GeNiPt$_{5}$Si$_{2}$(1 0 0) surface [I$\bar{4}$m2, no. 119], 7.8-Å-thick slab | r2SCAN (remark: doubtful) | near-Fermi-level density of states (DOS, window half-width ≈ 0.2 eV): 0.410 states/eV per atom
ordered CoGe$_{0.2}$Si$_{0.8}$(1 0 1) surface [P4/m, no. 83], 9.7-Å-thick slab | r2SCAN+rVV10 | near-Fermi-level density of states (DOS, window half-width ≈ 0.2 eV): 0.660 states/eV per atom
SeTeW [C2/m, no. 12], nanosheet, 1L nanosheet | vdW-DF | near-Fermi-level density of states (DOS, window half-width ≈ 0.2 eV): 0.266 states/eV per atom
HfVAu4 [P4/mmm], (110) surface, 9.8 Å film | r2SCAN | near-Fermi-level density of states (DOS, window half-width ≈ 0.2 eV): 0.535 states/eV per atom | spin polarization near the Fermi level: -1.64 % | maximum atom-resolved spin moment: 2.333 Bohr magnetons
RuCoNi [C2/m], (100) surface, 20.9 Å film | SOGGA | near-Fermi-level density of states (DOS, window half-width ≈ 0.2 eV): 1.503 states/eV per atom | spin polarization near the Fermi level: -7.67 % | maximum atom-resolved spin moment: 1.543 Bohr magnetons
Co$_{3}$Fe$_{5}$NiPd(1 1 0) surface [P4mm, no. 99], 5.7-Å-thick slab | r2SCAN | near-Fermi-level density of states (DOS, window half-width ≈ 0.2 eV): 0.458 states/eV per atom | spin polarization near the Fermi level: -61.88 % | maximum atom-resolved spin moment: 3.292 Bohr magnetons
Ca$_{3}$GeIn$_{3}$Pd$_{2}$(10$\bar{1}$0) surface [P$\bar{6}$2m, no. 189], 6.6-Å-thick slab | HSE06 (remark: doubtful) | near-Fermi-level density of states (DOS, window half-width ≈ 0.2 eV): 0.443 states/eV per atom
GeVZr(0 0 1) surface [I4/mmm, no. 139], 21.6-Å-thick slab | PBEsol | near-Fermi-level density of states (DOS, window half-width ≈ 0.2 eV): 0.654 states/eV per atom
FeIr2Pt, (100) film, about 8 Å thick, with Ru for the outermost Fe | r2SCAN (remark: doubtful) | near-Fermi-level density of states (DOS, window half-width ≈ 0.2 eV): 0.948 states/eV per atom | spin polarization near the Fermi level: -11.42 % | maximum atom-resolved spin moment: 3.197 Bohr magnetons
Ag$_{2}$CuMg(1 0 0) surface [I$\bar{4}$m2, no. 119], 3.9-Å-thick slab | LDA | near-Fermi-level density of states (DOS, window half-width ≈ 0.2 eV): 0.387 states/eV per atom
CrPd3Cu3, (0001) film, about 11 Å thick (on the ordered crystal's own axes), with Ti for the outermost Cr | PBEsol | near-Fermi-level density of states (DOS, window half-width ≈ 0.2 eV): 0.671 states/eV per atom | spin polarization near the Fermi level: 14.57 % | maximum atom-resolved spin moment: 2.988 Bohr magnetons
Cu$_{7}$Rh$_{3}$(1 1 0) surface [C2/m, no. 12], 7.0-Å-thick slab | PBEsol | near-Fermi-level density of states (DOS, window half-width ≈ 0.2 eV): 1.093 states/eV per atom
ordered Ta$_{0.5}$Nb$_{0.5}$W$_{3}$(0 1 0) surface [Imm2, no. 44], 9.0-Å-thick slab | HSE06 | near-Fermi-level density of states (DOS, window half-width ≈ 0.2 eV): 0.477 states/eV per atom
Cu$_{2}$FeS$_{4}$Sn [I$\bar{4}$2m, no. 121] | LDA (remark: not the ground state) | near-Fermi-level density of states (DOS, window half-width ≈ 0.2 eV): 0.449 states/eV per atom | spin polarization near the Fermi level: -38.55 % | maximum atom-resolved spin moment: 2.902 Bohr magnetons
CoHf$_{2}$N$_{2}$(0 0 1) surface [I4/mmm, no. 139], 5.8-Å-thick slab | r2SCAN+SOC | near-Fermi-level density of states (DOS, window half-width ≈ 0.2 eV): 0.216 states/eV per atom | maximum atom-resolved spin moment: 1.101 Bohr magnetons | largest magnitude of the atomic orbital moment μ$_{L}$: 0.048 Bohr magnetons
Ag$_{2}$CuSnTe$_{4}$(1 0 0) surface [I$\bar{4}$2m, no. 121], 6.1-Å-thick slab | LDA | near-Fermi-level density of states (DOS, window half-width ≈ 0.2 eV): 0.564 states/eV per atom
Co$_{5}$Ru$_{2}$ [R$\bar{3}$m, no. 166] | r2SCAN+rVV10 | near-Fermi-level density of states (DOS, window half-width ≈ 0.2 eV): 0.932 states/eV per atom | spin polarization near the Fermi level: -42.11 % | maximum atom-resolved spin moment: 1.980 Bohr magnetons
Cu$_{2}$InPd$_{3}$(0 1 0) surface [Cmmm, no. 65], 18.5-Å-thick slab | PBEsol | near-Fermi-level density of states (DOS, window half-width ≈ 0.2 eV): 0.289 states/eV per atom
GeHoTi(0 0 1) surface [P4/nmm, no. 129], 7.6-Å-thick slab | PBEsol | near-Fermi-level density of states (DOS, window half-width ≈ 0.2 eV): 2.199 states/eV per atom | spin polarization near the Fermi level: -64.18 % | maximum atom-resolved spin moment: 3.591 Bohr magnetons
Ag$_{2}$SrZn(11$\bar{2}$0) surface [R$\bar{3}$m, no. 166], 6.8-Å-thick slab | PBEsol | near-Fermi-level density of states (DOS, window half-width ≈ 0.2 eV): 0.469 states/eV per atom
Cu$_{3}$Pd$_{2}$Y$_{2}$(1 1 0) surface [C2/m, no. 12], 7.7-Å-thick slab | PBEsol | near-Fermi-level density of states (DOS, window half-width ≈ 0.2 eV): 0.582 states/eV per atom
TeTi$_{3}$(1 1 1) surface [Pm$\bar{3}$m, no. 221], 14.1-Å-thick slab | r2SCAN | near-Fermi-level density of states (DOS, window half-width ≈ 0.2 eV): 1.141 states/eV per atom
AuIr$_{2}$Mg$_{3}$Y$_{3}$(10$\bar{1}$0) surface [P$\bar{6}$2m, no. 189], 19.1-Å-thick slab | optB88-vdW | near-Fermi-level density of states (DOS, window half-width ≈ 0.2 eV): 0.606 states/eV per atom
NiSnY(10$\bar{1}$0) surface [P$\bar{6}$2m, no. 189], 18.7-Å-thick slab | PBEsol | near-Fermi-level density of states (DOS, window half-width ≈ 0.2 eV): 0.562 states/eV per atom